Crystal & Space group & Functional & Result \\
\hline
PdPtSi2 & #11 & r2SCAN & resistivity at 300 K 18.3 μΩ cm \\
SrAu2GeSe4 & #23 & HSE06 & theoretical band gap 1.14 eV \\